With harmonic transition-state theory on rev-vdW-DF2, we obtain for the dissociation of adsorbed CH3C to adsorbed CH3 and C on the Si termination of IrSi(011) (cell with b < a < c) (remark: this method missed its lab check on barriers) a log10 of the forward rate constant in s⁻¹ at 200 °C of -9.3, a log10 of the forward rate constant in s⁻¹ at 300 °C of -5.4, a log10 of the forward rate constant in s⁻¹ at 400 °C of -2.7 and a 300 °C reverse rate constant per site at unit coverages, log10(k/s⁻¹) of -1.4. Calculations on the elementary step NH3* + O* → NH2* + OH* on Al/Rh-terminated RhAl(110) with harmonic transition-state theory on r2SCAN+rVV10//rev-vdW-DF2 (remark: the same calculation in rev-vdW-DF2 missed its lab check on barriers) yield a lg(kf/s⁻¹) at 200 °C, site-normalised, unit coverages of 4.0, a lg(kf/s⁻¹) at 300 °C, site-normalised, unit coverages of 5.4, a lg(kf/s⁻¹) at 400 °C, site-normalised, unit coverages of 6.3 and a 300 °C reverse rate constant per site at unit coverages, log10(k/s⁻¹) of 8.1. With harmonic transition-state theory on r2SCAN+rVV10//rev-vdW-DF2, we obtain for splitting of cyclo[CH(SiH2)CHCHCHCH]* into cyclopentadienyl* and SiH2* on C54-type TiSi2(111) with Si termination (remark: the same calculation in rev-vdW-DF2 missed its lab check on barriers) a log10 of the forward rate constant in s⁻¹ at 200 °C of 7.6, a log10 of the forward rate constant in s⁻¹ at 300 °C of 8.5 and a log10 of the forward rate constant in s⁻¹ at 400 °C of 9.0. With harmonic transition-state theory on optB88-vdW//rev-vdW-DF2, we obtain for the reaction Al(acac)* → Al* + acac* on Al/Sc-terminated Al3Sc(111) (acac: acetylacetonate) (remark: the same calculation in rev-vdW-DF2 missed its lab check on barriers; DFT didn't follow the whole path) a log10 of the forward rate constant in s⁻¹ at 200 °C of 4.3, a log10 of the forward rate constant in s⁻¹ at 300 °C of 5.6, a log10 of the forward rate constant in s⁻¹ at 400 °C of 6.5 and a 300 °C reverse rate constant per site at unit coverages, log10(k/s⁻¹) of 4.6. With harmonic transition-state theory on r2SCAN+rVV10//rev-vdW-DF2, we obtain for the reaction CH3NH2* → CH3* + NH2* on Ir(111) (remark: the same calculation in rev-vdW-DF2 missed its lab check on barriers; a stray imaginary mode, so a lower structure may lie near) a log10 of the forward rate constant in s⁻¹ at 200 °C of -13.5, a log10 of the forward rate constant in s⁻¹ at 300 °C of -8.7, a log10 of the forward rate constant in s⁻¹ at 400 °C of -5.4, a 300 °C reverse rate constant per site at unit coverages, log10(k/s⁻¹) of -8.6 and a log10 of the reactive sticking probability at 300 °C of -11.3. Calculations on the bond-breaking step that turns adsorbed SiI3CH2CHCH2 into adsorbed SiI2CH2CHCH2 plus iodine adatom on Ni/Si-terminated NiSi(111) with harmonic transition-state theory on optB88-vdW//rev-vdW-DF2 (remark: the same calculation in rev-vdW-DF2 missed its lab check on barriers) yield a log10 of the forward rate constant in s⁻¹ at 200 °C of 8.4, a log10 of the forward rate constant in s⁻¹ at 300 °C of 9.1, a log10 of the forward rate constant in s⁻¹ at 400 °C of 9.7, a 300 °C reverse rate constant per site at unit coverages, log10(k/s⁻¹) of -5.5 and a log10 of the reactive sticking probability at 300 °C of 0.0. Calculations on the reaction of adsorbed Al(CH3) with adsorbed H to form adsorbed Al and adsorbed CH4 on Ni(111) with harmonic transition-state theory on rev-vdW-DF2 (remark: this method missed its lab check on barriers) yield a lg(kf/s⁻¹) at 200 °C, site-normalised, unit coverages of -7.2, a lg(kf/s⁻¹) at 300 °C, site-normalised, unit coverages of -3.7, a lg(kf/s⁻¹) at 400 °C, site-normalised, unit coverages of -1.3 and a 300 °C reverse rate constant per site at unit coverages, log10(k/s⁻¹) of 1.5. Calculations on the reaction MoCl* + H* → Mo* + HCl* on Si-terminated tetragonal MoSi2(112) with harmonic transition-state theory on RPBE//rev-vdW-DF2 (remark: no saddle was found on the path) yield a lg(kf/s⁻¹) at 200 °C, site-normalised, unit coverages of -11.0, a lg(kf/s⁻¹) at 300 °C, site-normalised, unit coverages of -6.5, a lg(kf/s⁻¹) at 400 °C, site-normalised, unit coverages of -3.3 and a 300 °C reverse rate constant per site at unit coverages, log10(k/s⁻¹) of 13.1. With harmonic transition-state theory on r2SCAN+rVV10//rev-vdW-DF2, we obtain for the Langmuir–Hinshelwood step cyclo[CCH(O)CH2CH2CHCH](a) + O(a) → cyclo[CCH(O)CH2CHCHCH](a) + OH(a) over Ru(10-11) (remark: the same calculation in rev-vdW-DF2 missed its lab check on barriers) a lg(kf/s⁻¹) at 200 °C, site-normalised, unit coverages of -2.4, a lg(kf/s⁻¹) at 300 °C, site-normalised, unit coverages of 0.4, a lg(kf/s⁻¹) at 400 °C, site-normalised, unit coverages of 2.3 and a 300 °C reverse rate constant per site at unit coverages, log10(k/s⁻¹) of 0.9. With harmonic transition-state theory on RPBE//rev-vdW-DF2, we obtain for the reaction CCHCHCCHC* → CCHCHC* + CHC* on Rh(111) precovered with 4.0 N per nm² (1.01 nm² cell) (remark: the layer rearranges into a higher form than its reference, and a lower one may exist) a log10 of the forward rate constant in s⁻¹ at 200 °C of -1.1, a log10 of the forward rate constant in s⁻¹ at 300 °C of 1.6 and a log10 of the forward rate constant in s⁻¹ at 400 °C of 3.4. Calculations on the reaction Ta(N(CH3)2)2(NH)* → Ta(N(CH3)2)(NH)* + N(CH3)2* on N-terminated ε-TaN(10-11) with harmonic transition-state theory on RPBE//rev-vdW-DF2 yield a log10 of the forward rate constant in s⁻¹ at 200 °C of 1.7, a log10 of the forward rate constant in s⁻¹ at 300 °C of 3.7, a log10 of the forward rate constant in s⁻¹ at 400 °C of 5.1 and a 300 °C reverse rate constant per site at unit coverages, log10(k/s⁻¹) of 7.6. With harmonic transition-state theory on optB88-vdW//rev-vdW-DF2, we obtain for the bond-breaking step that turns adsorbed SiH2F2 into adsorbed SiH2F plus fluorine adatom on Co/Si-terminated CoSi(100) (remark: the same calculation in rev-vdW-DF2 missed its lab check on barriers; it probably has a faster way to split) a log10 of the forward rate constant in s⁻¹ at 200 °C of 6.8, a log10 of the forward rate constant in s⁻¹ at 300 °C of 7.7, a log10 of the forward rate constant in s⁻¹ at 400 °C of 8.4, a 300 °C reverse rate constant per site at unit coverages, log10(k/s⁻¹) of 9.8 and a log10 of the reactive sticking probability at 300 °C of 0.0.